DFT results

## alpha-Bi2SeO5 in Aem2
r2SCAN+rVV10 results
calculated widest band gap in the vicinity of the Fermi level: 3.182 eV
calculated energy gap between occupied and unoccupied states: 3.182 eV

## γ-HMnO2, neutral O monovacancy (V_O) (4-fold site), 32-atom host supercell
r2SCAN results
calculated widest band gap in the vicinity of the Fermi level: 0.885 eV
calculated energy gap between occupied and unoccupied states: 0.885 eV

## NaHF2 (sodium bifluoride) in #140, Mg-on-Na substitution (Mg_Na), 1 in every 8 substituted
PBE results
calculated widest band gap in the vicinity of the Fermi level: 6.481 eV
calculated energy gap between occupied and unoccupied states: 0.000 eV

## GeSiO4 in #113
PBE0@PBE results
calculated widest band gap in the vicinity of the Fermi level: 5.482 eV
calculated energy gap between occupied and unoccupied states: 5.482 eV